Calculated properties

| Compound | Space group | Functional | Result |
|---|---|---|---|
| rhombohedral ScGa(BO₃)₂(10-14) | R-3 | r2SCAN meta-GGA | valence band maximum below the vacuum level 7.35 eV |
| triclinic KNaSb₂Se₄ | P-1 | HSE06 hybrid DFT | calculated band gap Eg 1.74 eV |